Calculated properties

orthorhombic BaLaCrTiO6 [Pmma]; r2SCAN+U shifted to the HSE06 gap; n(0): 2.27; ion-clamped dielectric constant: 5.15; real part of the complex refractive index at 589 nm: 2.36; optical anisotropy Δn in the long-wavelength limit: 0.021; birefringence at a wavelength of 589 nm: 0.035; energy at which direct absorption first reaches 1 per micrometre: 2.98 eV
trigonal CsLiReBr6 [P-31c]; r2SCAN+rVV10 shifted to the HSE06 gap; n(0): 1.87; ion-clamped dielectric constant: 3.50; real part of the complex refractive index at 589 nm: 1.95; optical anisotropy Δn in the long-wavelength limit: 0.019; birefringence at a wavelength of 589 nm: 0.040; Abbe number (νd): 13
orthorhombic Ca2BiZnO5 [Cmc2_1]; r2SCAN shifted to the HSE06 gap; n(0): 2.54; ion-clamped dielectric constant: 6.45; real part of the complex refractive index at 589 nm: 2.24; optical anisotropy Δn in the long-wavelength limit: 0.106; birefringence at a wavelength of 589 nm: 0.341; energy at which direct absorption first reaches 1 per micrometre: 1.27 eV
monoclinic Nd3Ti3O8Se2 [P2_1/m]; r2SCAN+U shifted to the HSE06 gap; n(0): 2.35; ion-clamped dielectric constant: 5.54; real part of the complex refractive index at 589 nm: 2.57; optical anisotropy Δn in the long-wavelength limit: 0.193; birefringence at a wavelength of 589 nm: 0.270; energy at which direct absorption first reaches 1 per micrometre: 1.80 eV
Ba3CaFe2O9 [P63/mmc]; r2SCAN+U shifted to the HSE06 gap; n(0): 2.33; ion-clamped dielectric constant: 5.43; real part of the complex refractive index at 589 nm: 2.52; optical anisotropy Δn in the long-wavelength limit: 0.096; birefringence at a wavelength of 589 nm: 0.141; Abbe number (νd): 7.5
KPbBr3 [R3c]; r2SCAN shifted to the HSE06 gap + SOC; n(0): 2.04; ion-clamped dielectric constant: 4.17; real part of the complex refractive index at 589 nm: 2.26; optical anisotropy Δn in the long-wavelength limit: 0.023; birefringence at a wavelength of 589 nm: 0.042; energy at which direct absorption first reaches 1 per micrometre: 2.20 eV
monoclinic KAg2CuSe2 [C2/m]; r2SCAN shifted to the HSE06 gap; n(0): 2.88; ion-clamped dielectric constant: 8.29; real part of the complex refractive index at 589 nm: 2.84; optical anisotropy Δn in the long-wavelength limit: 0.462; birefringence at a wavelength of 589 nm: 0.292; energy at which direct absorption first reaches 1 per micrometre: 0.75 eV
tetragonal K2HgSnSe4 [I-42m]; r2SCAN+rVV10 shifted to the HSE06 gap; n(0): 2.49; ion-clamped dielectric constant: 6.22; real part of the complex refractive index at 589 nm: 2.76; optical anisotropy Δn in the long-wavelength limit: 0.290; birefringence at a wavelength of 589 nm: 0.349; energy at which direct absorption first reaches 1 per micrometre: 2.51 eV
monoclinic Cs3YAc2S6 [C2/m]; r2SCAN+rVV10 shifted to the HSE06 gap; n(0): 2.10; ion-clamped dielectric constant: 4.40; real part of the complex refractive index at 589 nm: 2.19; optical anisotropy Δn in the long-wavelength limit: 0.059; birefringence at a wavelength of 589 nm: 0.073; Abbe number (νd): 17
monoclinic Ca2YNpN4 [P2/m]; r2SCAN shifted to the HSE06 gap; n(0): 2.61; ion-clamped dielectric constant: 6.80; real part of the complex refractive index at 589 nm: 2.85; optical anisotropy Δn in the long-wavelength limit: 0.334; birefringence at a wavelength of 589 nm: 0.411; energy at which direct absorption first reaches 1 per micrometre: 1.74 eV
triclinic MnVCl6 [P1]; r2SCAN+U+rVV10 shifted to the HSE06 gap; n(0): 2.17; ion-clamped dielectric constant: 4.72; real part of the complex refractive index at 589 nm: 2.16; optical anisotropy Δn in the long-wavelength limit: 0.280; birefringence at a wavelength of 589 nm: 0.698; energy at which direct absorption first reaches 1 per micrometre: 1.54 eV
Ag2Cr3NbS8 [P2221]; r2SCAN shifted to the HSE06 gap; n(0): 3.57; ion-clamped dielectric constant: 12.8; real part of the complex refractive index at 589 nm: 3.12; optical anisotropy Δn in the long-wavelength limit: 0.177; birefringence at a wavelength of 589 nm: 0.119; energy at which direct absorption first reaches 1 per micrometre: 0.78 eV
Ba2InGaS5 [Cmc21]; r2SCAN+rVV10 shifted to the HSE06 gap; n(0): 2.33; ion-clamped dielectric constant: 5.43; real part of the complex refractive index at 589 nm: 2.45; optical anisotropy Δn in the long-wavelength limit: 0.071; birefringence at a wavelength of 589 nm: 0.083; energy at which direct absorption first reaches 1 per micrometre: 3.03 eV
Cs5InCl6 [C2/m]; r2SCAN+rVV10 shifted to the HSE06 gap; n(0): 1.67; ion-clamped dielectric constant: 2.80; real part of the complex refractive index at 589 nm: 1.71; optical anisotropy Δn in the long-wavelength limit: 0.001; birefringence at a wavelength of 589 nm: 0.001; Abbe number (νd): 28
orthorhombic BaAg2SiSe2S2 [Fmm2]; r2SCAN+rVV10 shifted to the HSE06 gap; n(0): 2.46; ion-clamped dielectric constant: 6.06; real part of the complex refractive index at 589 nm: 2.62; optical anisotropy Δn in the long-wavelength limit: 0.179; birefringence at a wavelength of 589 nm: 0.215; energy at which direct absorption first reaches 1 per micrometre: 2.85 eV
trigonal CdMn2Cl6 [P-31m]; r2SCAN+U+rVV10 shifted to the HSE06 gap; n(0): 1.83; ion-clamped dielectric constant: 3.34; real part of the complex refractive index at 589 nm: 1.86; optical anisotropy Δn in the long-wavelength limit: 0.048; birefringence at a wavelength of 589 nm: 0.051; Abbe number (νd): 40
monoclinic KVP2O7 [P2_1/c]; r2SCAN+U shifted to the HSE06 gap; n(0): 1.64; ion-clamped dielectric constant: 2.69; real part of the complex refractive index at 589 nm: 1.66; optical anisotropy Δn in the long-wavelength limit: 0.052; birefringence at a wavelength of 589 nm: 0.062; Abbe number (νd): 37
trigonal KFeTeO6 [P312]; r2SCAN+U shifted to the HSE06 gap; n(0): 2.17; ion-clamped dielectric constant: 4.71; real part of the complex refractive index at 589 nm: 2.41; optical anisotropy Δn in the long-wavelength limit: 0.288; birefringence at a wavelength of 589 nm: 0.436; Abbe number (νd): 4.4
CuInBr4 [P-42c]; r2SCAN+rVV10 shifted to the HSE06 gap; n(0): 1.98; ion-clamped dielectric constant: 3.93; real part of the complex refractive index at 589 nm: 2.08; optical anisotropy Δn in the long-wavelength limit: 0.033; birefringence at a wavelength of 589 nm: 0.056; energy at which direct absorption first reaches 1 per micrometre: 2.62 eV
monoclinic MgPuO4 [P2_1/c]; r2SCAN shifted to the HSE06 gap; n(0): 2.24; ion-clamped dielectric constant: 5.02; real part of the complex refractive index at 589 nm: 2.45; optical anisotropy Δn in the long-wavelength limit: 0.150; birefringence at a wavelength of 589 nm: 0.325; energy at which direct absorption first reaches 1 per micrometre: 2.34 eV
triclinic C4H7N7O4 [P-1]; r2SCAN+rVV10 shifted to the HSE06 gap; n(0): 1.78; ion-clamped dielectric constant: 3.16; real part of the complex refractive index at 589 nm: 1.86; optical anisotropy Δn in the long-wavelength limit: 0.315; birefringence at a wavelength of 589 nm: 0.434; Abbe number (νd): 7.7
orthorhombic Re2O5(SO4)2 [Pbcm]; r2SCAN+rVV10 shifted to the HSE06 gap; n(0): 2.03; ion-clamped dielectric constant: 4.10; real part of the complex refractive index at 589 nm: 2.10; optical anisotropy Δn in the long-wavelength limit: 0.051; birefringence at a wavelength of 589 nm: 0.078; Abbe number (νd): 20
PbCeBr6 [R-3]; r2SCAN+rVV10 shifted to the HSE06 gap; n(0): 2.20; ion-clamped dielectric constant: 4.82; real part of the complex refractive index at 589 nm: 2.59; optical anisotropy Δn in the long-wavelength limit: 0.006; birefringence at a wavelength of 589 nm: 0.093; energy at which direct absorption first reaches 1 per micrometre: 2.20 eV
CuMn2Ti3(PO4)6 [P1]; r2SCAN+U shifted to the HSE06 gap; n(0): 1.75; ion-clamped dielectric constant: 3.05; real part of the complex refractive index at 589 nm: 1.78; optical anisotropy Δn in the long-wavelength limit: 0.027; birefringence at a wavelength of 589 nm: 0.028; Abbe number (νd): 37
tetragonal Fr2KMnF6 [I4/mmm]; r2SCAN+U shifted to the HSE06 gap; n(0): 1.55; ion-clamped dielectric constant: 2.40; real part of the complex refractive index at 589 nm: 1.56; optical anisotropy Δn in the long-wavelength limit: 0.039; birefringence at a wavelength of 589 nm: 0.043; Abbe number (νd): 72
Ac2NiCoO6 [R-3]; r2SCAN+U shifted to the HSE06 gap; n(0): 3.03; ion-clamped dielectric constant: 9.18; real part of the complex refractive index at 589 nm: 2.83; optical anisotropy Δn in the long-wavelength limit: 0.006; birefringence at a wavelength of 589 nm: 0.018; energy at which direct absorption first reaches 1 per micrometre: 1.78 eV
orthorhombic NpOCl2 [Immm]; r2SCAN+rVV10 shifted to the HSE06 gap; n(0): 1.90; ion-clamped dielectric constant: 3.61; real part of the complex refractive index at 589 nm: 1.94; optical anisotropy Δn in the long-wavelength limit: 0.183; birefringence at a wavelength of 589 nm: 0.199; Abbe number (νd): 30
monoclinic PdPoBr2 [P2_1/m]; r2SCAN+rVV10 shifted to the HSE06 gap; n(0): 3.68; ion-clamped dielectric constant: 13.5; real part of the complex refractive index at 589 nm: 4.97; optical anisotropy Δn in the long-wavelength limit: 0.851; birefringence at a wavelength of 589 nm: 1.589; energy at which direct absorption first reaches 1 per micrometre: 1.41 eV
monoclinic TlUTe2Cl [P2_1/m]; r2SCAN+rVV10 shifted to the HSE06 gap; n(0): 2.64; ion-clamped dielectric constant: 6.95; real part of the complex refractive index at 589 nm: 2.90; optical anisotropy Δn in the long-wavelength limit: 0.422; birefringence at a wavelength of 589 nm: 0.455; energy at which direct absorption first reaches 1 per micrometre: 1.82 eV
Rb6IBr5 [C2/m]; r2SCAN+rVV10 shifted to the HSE06 gap; n(0): 1.62; ion-clamped dielectric constant: 2.63; real part of the complex refractive index at 589 nm: 1.65; optical anisotropy Δn in the long-wavelength limit: 0.000; birefringence at a wavelength of 589 nm: 0.000; Abbe number (νd): 35
monoclinic RbCoRhSe3 [P2_1/m]; r2SCAN shifted to the HSE06 gap; n(0): 2.87; ion-clamped dielectric constant: 8.26; real part of the complex refractive index at 589 nm: 3.46; optical anisotropy Δn in the long-wavelength limit: 0.625; birefringence at a wavelength of 589 nm: 1.113; energy at which direct absorption first reaches 1 per micrometre: 1.96 eV
orthorhombic Cd3SeS2 [Fdd2]; r2SCAN+rVV10 shifted to the HSE06 gap; n(0): 2.36; ion-clamped dielectric constant: 5.58; real part of the complex refractive index at 589 nm: 2.63; optical anisotropy Δn in the long-wavelength limit: 0.001; birefringence at a wavelength of 589 nm: 0.009; energy at which direct absorption first reaches 1 per micrometre: 1.92 eV